DFT results

Ba3P3N7 in P2/c, (100) surface, ending in half a plane of Ba over N, from the bulk band edges by r²SCAN => ionization potential 2.7 eV
ZrBa4O6 in R-3c, (10-11) facet, terminated by Ba over O, from the bulk band edges by r²SCAN => ionization potential 4.0 eV
Cd3MgSe4 in P-43m, (110) facet, terminated by MgCdSe2 over Cd2Se2, from the bulk band edges by r2SCAN+rVV10 => ionization potential 6.1 eV
FeInB2O6 in R-3, (01-12) facet, terminated by half a layer of B2O2 over 2 O, from the bulk band edges by r2SCAN+U => ionization potential 7.9 eV